We ran r2SCAN+rVV10 on the reaction Hf(CH3)3* + Cl* + CH4(g) → Hf(CH3)4* + HCl(g) at a top Hf atom (originally bonded to 4 O and 3 Cl) on chlorinated m-HfO2(-111) with 9.2 Cl/nm² (1.31 nm² slab cell) (remark: not checked against measurements; includes the strain of a crowded layer; may include a rearrangement of the surface) and found that its reaction energy ΔE for taking up the ligand is 2.51 eV.